Calculated properties

Within DFT-LDA, Zr3MoRh2 in P4/mmm, no. 123 is found to have a DOS within ~0.4 eV of EF of 0.711 states/eV per atom.
FeBiO4 in I4_1md, no. 109 was studied in HSE06 hybrid DFT, where its DOS within ~0.4 eV of EF equals 0.065 states/eV per atom, its spin polarisation in the vicinity of the Fermi level equals -85.51 % and its highest spin magnetic moment among all atomic sites equals 2.792 μ_B.
Within optPBE-vdW, a neutral Ge-on-Mn antisite (site 1 of 3) in Mn4Fe2GeSi in P-4m2 (32-atom cell) (remark: doubtful) is found to have a DOS within ~0.4 eV of EF of 0.796 states/eV per atom, a spin polarisation in the vicinity of the Fermi level of 68.62 %, a net magnetic moment of the simulation cell (spin only) of 13.12 μ_B and a highest spin magnetic moment among all atomic sites of 2.766 μ_B.
D022 TaAl3 in I4/mmm was studied in WC, where its DOS within ~0.4 eV of EF equals 0.185 states/eV per atom.
C_B in Hf2Ru6B in Fm-3m, no. 225 (on 1 of 4 sublattice sites) was studied in optB86b-vdW, where its DOS within ~0.4 eV of EF equals 1.103 states/eV per atom.
Va_Cr^× in CrNi7 in Fm-3m, no. 225 (32-atom simulation cell) was studied in r2SCAN meta-GGA, where its DOS within ~0.4 eV of EF equals 1.163 states/eV per atom, its spin polarisation in the vicinity of the Fermi level equals -38.13 %, its net magnetic moment of the simulation cell (spin only) equals 26.05 μ_B and its highest spin magnetic moment among all atomic sites equals 2.662 μ_B.
Within DFT (PBEsol), Zn_Co in D019 WCo3 (on 1 of 18 sublattice sites) is found to have a DOS within ~0.4 eV of EF of 0.824 states/eV per atom, a spin polarisation in the vicinity of the Fermi level of -2.39 %, a net magnetic moment of the simulation cell (spin only) of 2.056 μ_B and a highest spin magnetic moment among all atomic sites of 0.300 μ_B.
Cu4SiGe in Imma was studied in SCAN+rVV10, where its DOS within ~0.4 eV of EF equals 0.316 states/eV per atom.
Within WC, Pt_Cu (next to 6 Au and 6 Cu) in Au4Cu5 in I4/mmm, no. 139 (on 1 of 15 sublattice sites) is found to have a DOS within ~0.4 eV of EF of 0.280 states/eV per atom.
Within MS-PBEl, SrPt3 in R-3m, no. 166 is found to have a DOS within ~0.4 eV of EF of 0.571 states/eV per atom.
Va_Al^× (site 1 of 2) in Co4GaAl3 in Pmmm, no. 47 (32-atom simulation cell) was studied in r2SCAN meta-GGA, where its DOS within ~0.4 eV of EF equals 0.325 states/eV per atom.
W3VS7Se in P3m1, no. 156 was studied in r2SCAN+D3(BJ), where its DOS within ~0.4 eV of EF equals 0.120 states/eV per atom, its spin polarisation in the vicinity of the Fermi level equals -44.51 % and its highest spin magnetic moment among all atomic sites equals 0.928 μ_B.
Co3GaIn3 in R-3m, no. 166 was studied in DFT (PBEsol), where its DOS within ~0.4 eV of EF equals 0.639 states/eV per atom, its spin polarisation in the vicinity of the Fermi level equals -5.89 % and its highest spin magnetic moment among all atomic sites equals 0.393 μ_B.
Y6Pb3GeSi4 in P1 was studied in r2SCAN meta-GGA, where its DOS within ~0.4 eV of EF equals 0.425 states/eV per atom and its E_mix (ref. Y3Ge2Si2 and Y3Pb2Si2, both C2/m) equals 13.95 meV per atom.
Within PBEsol+U, B substituting for C in Ti2VCN2 in I4mm (1 in 5) is found to have a DOS within ~0.4 eV of EF of 0.465 states/eV per atom.
Within DFT (PBEsol), Hf substituting for V in MgV2O4 in I41/amd (1 in 8) is found to have a DOS within ~0.4 eV of EF of 0.537 states/eV per atom, a spin polarisation in the vicinity of the Fermi level of -0.43 %, a net magnetic moment of the simulation cell (spin only) of 1.524 μ_B and a highest spin magnetic moment among all atomic sites of 1.692 μ_B.
Within MS-B86bl, In3Ga3N3PAs2 in P1, no. 1 is found to have a DOS within ~0.4 eV of EF of 0.153 states/eV per atom.
Within DFT (PBEsol), As substituting for Sn (site 3 of 4) in MgLa2Sn9 in P4/mmm (1 in 18) is found to have a DOS within ~0.4 eV of EF of 0.526 states/eV per atom.
Within rMS-RPBEl, a neutral Co vacancy in Mo2Ru3Co3 in P-6m2 (24-atom cell) is found to have a DOS within ~0.4 eV of EF of 0.924 states/eV per atom.
Ga_Si in La5Si2Sb in Fmmm, no. 69 (on 1 of 8 sublattice sites) was studied in SOGGA, where its DOS within ~0.4 eV of EF equals 1.171 states/eV per atom.
Within HSE12, Cd substituting for Ga in Ba5Ga2Al3Sn in P-6m2 (12.5% Cd) (remark: doubtful) is found to have a DOS within ~0.4 eV of EF of 0.221 states/eV per atom.
Y_Rh^× (site 2 of 3) in Y4Rh3Bi8 in P-4m2, no. 115 (30-atom simulation cell) was studied in optB88-vdW, where its DOS within ~0.4 eV of EF equals 0.634 states/eV per atom.
Ir_Cu^× in IrCuAl2 in Fm-3m, no. 225 (32-atom simulation cell) was studied in MS-PBEl, where its DOS within ~0.4 eV of EF equals 0.321 states/eV per atom.
NbMo15 in Pm-3m was studied in optB88-vdW, where its DOS within ~0.4 eV of EF equals 0.633 states/eV per atom.